With DFT-LDA, we obtain for the (10-10) surface of YNiSn (P-62m) (thickness t = 6.2 Å) an average DOS within approximately ±0.2 eV of the Fermi level of 0.848 states/eV per atom.